Calculated properties

Formula; Space group; Method; Result
Mg₆Zr₂C(0001); R-3m; BEEF-vdW, on RPBE's structures; "BEEF-vdW hydrogen adsorption energy E_ads -0.04 eV; BEEF-vdW nitrogen adsorption energy E_ads -0.70 eV; difference in adsorption energies ΔE_ads(H) − ΔE_ads(N) at the BEEF-vdW level 0.66 eV"
NaScSnO₄; P2₁/c; r2SCAN; bulk modulus B_0 129 GPa